DFT results

crystal	space group	functional	VRH Poisson's ratio	polycrystalline longitudinal sound velocity [km s⁻¹]	polycrystalline shear wave velocity [km s⁻¹]	θ_D from the mean sound velocity [K]
Sr4In6O12Te	I-43m, no. 217	LC-ωPBE	0.406	4.490	1.786	211.6